Computed values

formula & symmetry & method & remark & mixing energy relative to LiZnP and LiZnAs in the F-43m structure [meV/atom] \\
\hline
tetragonal Li2Zn2AsP & P-4m2 & DFT (PBE) & - & 5.453 \\
cubic Li4Zn4As3P & P-43m & LAK & doubtful: it includes the strain energy of another functional's geometry & 2.308 \\